Q: What does DFT (r2SCAN) give for an O atom (bonded to 2 In and 2 Zn; 3.04 Å from the defect) at an O vacancy (charge +2; the missing O was bonded to 1 Ga and 3 Zn; nearest metals Zn at 2.2 Å, Ga at 2.2 Å, Zn at 2.2 Å, Zn at 2.6 Å and Ga at 3.2 Å) in a-In–Ga–Zn–O with cation ratio In:Ga:Zn = 2:1:3 (remark: not checked against measurements; a learned potential made the glass; includes a lasting rearrangement of the glass; without the cell's charged background, about 0.2 eV higher per unit of positive charge; with the core hole its sign may differ)?
A: The initial-state contribution to the O 1s binding energy shift from the average over O atoms in the defect-free film is 0.15 eV and the initial-state O 1s core-level binding energy shift relative to the same atom in the defect-free structure is 0.34 eV.